First-principles data

compound & symmetry & case & functional & calculated band gap Eg [eV] \\
\hline
tetragonal Fe₂Ni₃Cu & P4/mmm & (110) facet, 10.5-Å-thick slab & hybrid DFT (HSE06) & 0.00 \\